DFT results

| Compound | Symmetry | System | Method | Remark | Result |
|---|---|---|---|---|---|
| hafnium zirconate | P2₁ | Ge_Zr, ordered alloy, under the most favorable growth conditions for the defect, Δμ_Ge = -3.38 eV and Δμ_Zr = -9.04 eV relative to the elemental phases | r2SCAN with HSE06 band edges + a polaron self-interaction correction | not checked against measurements | defect formation energy at the valence band maximum (q = +1) 0.46 eV |
| reaction Mo(N(CH3)2)4(g) + 4 O2(g) → Mo(s) + 8 CO(g) + 12 H2(g) + 2 N2(g) | - | - | CCSD(T) with measured sublimation enthalpies | - | change in enthalpy on reaction, ΔH, at 298 K -10.81 eV |
| free pair of neutral helium and vanadium atoms | - | lowest electronic state found, relative to the separated-atom limit | scalar-relativistic ωB97M-V | not checked against measurements | pair interaction energy at an interatomic distance of 2 Å 0.358 eV; pair interaction energy at an interatomic distance of 2.2 Å 0.305 eV; pair interaction energy at an interatomic distance of 2.4 Å 0.258 eV |
| non-crystalline SiO₂ of normal mass density from a bond-switching simulation | - | reaction Si-O + NH3 → Si-NH2 + H-O of one molecule with one Si-O bond, one representative site, d(Si–O) = 1.61 Å, ∠Si–O–Si = 132°, attacked Si bound to 4 O, leaving O to 2 Si | PBE0-D3(BJ) on r2SCAN+rVV10 geometries | the glass is a bond-switching model; the attacked bond doesn't fully break | calculated Eg(Γ) at the transition state 7.10 eV; calculated cell bandgap at the Γ point after the reaction 6.48 eV |
| (0001) face of bare ruthenium | - | ordered monolayer of the phosphonic acid C10H6F17O3P (R-PO(OH)2 → RPO3* + H2, R = 1H,1H,2H,2H-perfluorodecyl) | r2SCAN+rVV10 on rev-vdW-DF2 geometries | not checked against measurements; a small difference, which magnifies errors | incremental reaction energy per added molecule (2.27 → 2.65 nm⁻², negative if exothermic) -4.3 eV; incremental reaction energy per added molecule (2.65 → 3.17 nm⁻², negative if exothermic) -3.5 eV |
| aqueous etch step in which water breaks the Ge-H bond of SiGe (modeled as the cluster Ge(SiH₃)₃-H) | - | in neat water with 3 additional explicit waters, direct route without adduct formation | DLPNO-CCSD(T)/CBS//B3LYP-D4 plus ωB97M-V/SMD solvation | this method missed its lab check | G_rel of the reactant complex (RC) at 25 °C, with the infinitely separated reactants set to zero 22.5 kJ mol⁻¹; transition-state Gibbs energy with respect to the separated reactants at 25 °C (Ge-O bond forming, Ge-H bond breaking, hydrogen transfer) 216.3 kJ mol⁻¹; product-complex free energy at 25 °C, referenced to the free reactants 39.2 kJ mol⁻¹ |
| carborundum | F4̄3m | B replacing C at the coherent twin interface with (111) twin plane, ortho-twin, in the -1 charge state | PBEsol on r2SCAN geometries | not checked against measurements | dopant segregation energy at the site closest to the fault plane, taken from the side of the polar fault with the lower dopant energy, negative values meaning segregation is favored 0.094 eV; dopant segregation energy at the most favorable site near the fault, taken from the side of the polar fault with the lower dopant energy, negative values meaning segregation is favored -0.034 eV |
| the reaction Cu(acac)2* → Cu(acac)* + acac* on Al-terminated θ-CuAl2(001) precovered with 1.1 acac per nm² | - | 1.83 nm² cell, acac: acetylacetonate | harmonic transition-state theory on r2SCAN+rVV10//rev-vdW-DF2 | the same calculation in rev-vdW-DF2 missed its lab check on clean surfaces' barriers; it may split as it lands; the barrier may be far too high, as the path may not begin at the reactant's lowest pose; the surface itself rearranges; may be too fast, as any rise to the separated fragments isn't counted | decadic logarithm of the forward rate coefficient in s⁻¹ at 200 °C -2.2; decadic logarithm of the forward rate coefficient in s⁻¹ at 300 °C 0.4; decadic logarithm of the forward rate coefficient in s⁻¹ at 400 °C 2.3 |